Compound & Symmetry & Case & Functional & Remark & Result \\
\hline
surface reaction CH₃N(CH₃)CH₂CHN(CH₃)CH₃_ads → CH₃N(CH₃)CH₂CN(CH₃)CH₃_ads + H_ads on NiAl(110), Al/Ni termination & - & - & rev-vdW-DF2 & this method missed its lab check & activation barrier from the adsorbed reactant 0.91 eV \\
NHNH* → NHN* + H* on the N-terminated ε-TaN(10-11) surface & - & - & RPBE//rev-vdW-DF2 & not checked against measurements & reaction energy (each species adsorbed separately) -0.27 eV \\
gaseous Bi(SH)3 & - & name: tris(sulfanyl)bismuth & ωB97M-V without VV10//ωB97X-D3(BJ) & not checked against measurements & mean static electronic polarizability 17.3 Å³ \\
the reaction MoF* → Mo* + F* on Mo(321) & - & - & optB88-vdW//rev-vdW-DF2 & the same calculation in rev-vdW-DF2 missed its lab check & activation barrier from the adsorbed reactant 0.36 eV \\
amorphous InGaZnO₄ & - & Ga atom (bonded to 4 O; 2.92 Å from the defect) at interstitial H (charge -1; as a hydroxyl; nearest metals Ga at 2.5 Å, Ga at 2.5 Å, Ga at 2.8 Å, Ga at 2.9 Å and In at 3.0 Å) & HSE06 on r2SCAN geometries & such values missed their lab check; a learned potential made the glass; metals trap two of the electrons, and in HSE06 such forms are almost never as stable as charge +1; includes a lasting rearrangement of the glass; the sign means little, as η is near 1 & quadrupole coupling C_Q of ⁷¹Ga -13.6 MHz \\
gas-phase reaction Sn(tBu)(NMe2)3 → SnH(tBu)(NMe2)2 + MeN=CH2 & - & - & transition-state theory on ωB97M(2)//PBE0-D3(BJ) & not checked against measurements & log10 of the high-pressure rate constant in s⁻¹ (200 °C) -13.2; log10 of the high-pressure rate constant in s⁻¹ (300 °C) -8.5; log10 of the high-pressure rate constant in s⁻¹ (400 °C) -5.2 \\
silicon–strontium neutral-atom pair in isolation & - & lowest of the calculated electronic states & scalar-relativistic r2SCAN & - & energy of the next electron configuration found above the lowest (0.25 Å apart) 0.10 eV; energy of the next electron configuration found above the lowest (0.3 Å apart) 0.55 eV; energy of the next electron configuration found above the lowest (0.5 Å apart) 0.77 eV; energy of the next electron configuration found above the lowest (0.6 Å apart) 0.60 eV; energy of the next electron configuration found above the lowest (0.7 Å apart) 0.03 eV; energy of the next electron configuration found above the lowest (1 Å apart) 0.17 eV \\
wet-etch reaction in which HF in water breaks the Si-Si bond of silicon modeled as a Si(OH)₃-SiH₃ cluster & - & 6 additional explicit water molecules, 1 M etchant, associative mechanism & ωB97M-V/C-PCM//B3LYP-D4 & this method missed its lab check & Gibbs energy barrier at 25 °C (largest rise from the reactants or any minimum reached first) 78.1 kJ/mol; log10 of the Eyring rate per bond in s⁻¹ (25 °C, 1 mol/L of etchant) -0.9 \\
amorphous In-Ga-Zn oxide (In:Ga:Zn = 2:2:1) & - & Ga atom (bonded to 4 O; 3.71 Å from the defect) (the higher in coupling of 2 such) at interstitial H (charge -1; as H on metal; nearest metals In at 1.9 Å, In at 1.9 Å, Zn at 3.0 Å, Ga at 3.3 Å and In at 3.4 Å) & LAK on r2SCAN geometries & such values missed their lab check; a learned potential made the glass; usually not the lowest form at this charge & quadrupole coupling C_Q of ⁷¹Ga -10.5 MHz \\
otherwise adsorbate-free Si(001) 2×1 surface with one As atom in the subsurface directly under the adsorption site & - & reaction H* + H* → H2(g) (recombinative desorption) at neighbouring atoms of two dimers in one row (Si-H and Si-H), surface supercell of 2.36 nm² & RPBE//r2SCAN+rVV10 & not checked against measurements; a bare dimer is flat rather than buckled in some state & reaction energy (to the separated products) 1.60 eV; reaction energy (to the adsorbed products, before desorption) 2.21 eV \\
CN adlayer on the Si-terminated ZrSi₂(021) surface (c < a < b) & - & A = 0.92 nm² & r2SCAN+rVV10//rev-vdW-DF2 & not checked against measurements; the surface itself rearranges; may be far too high, as forms that rebuild the surface were set aside & mean formation energy per adsorbate (15.3 per nm², against CH4(g), NH3(g) and H2(g)) 2.64 eV \\
LuPtSi & #62 & structure optimized with r2SCAN, axes chosen so that c > a > b & r2SCAN+SOC & - & ballistic conductance per area (across the (111) plane) 0.490 ×10¹⁵ S/m² \\
gas-phase dissociative electron attachment e⁻ + NHiPr → (CH3)2CNH + H⁻ & - & parent molecule: isopropylaminyl radical & ωB97M-V//ωB97X-D3(BJ) & not checked against measurements & thermochemical threshold energy at 0 K 0.21 eV \\
wurtzite GaN with Mg on 16.7% of the cation sites and Nb on 8.33% of the cation sites & - & stress-free, one quasi-random Ga36Mg8Nb4N48 cell, single domain & DFT-r2SCAN & the same calculation in r2SCAN+rVV10 missed its lab check & piezoelectric constant d33 4.5 pm/V; piezoelectric constant d31 -1.9 pm/V; piezoelectric constant d15 -2.9 pm/V; piezoelectric constant d33,f of a clamped film (along c) 3.27 pm/V \\
the reaction CCHCCHC* → CCHC* + CHC* on Ru(0001) & - & - & optB88-vdW//rev-vdW-DF2 & not checked against measurements & reaction energy (each species adsorbed separately) 0.18 eV \\
TaPd₂ & #71 & - & DFT-r2SCAN & not checked against measurements & share of the projected density of states at the Fermi level (Ta s orbitals) 4 %; share of the projected density of states at the Fermi level (Ta p orbitals) 3 %; share of the projected density of states at the Fermi level (Ta d orbitals) 56 %; share of the projected density of states at the Fermi level (Pd s orbitals) 4 %; share of the projected density of states at the Fermi level (Pd p orbitals) 7 %; share of the projected density of states at the Fermi level (Pd d orbitals) 27 % \\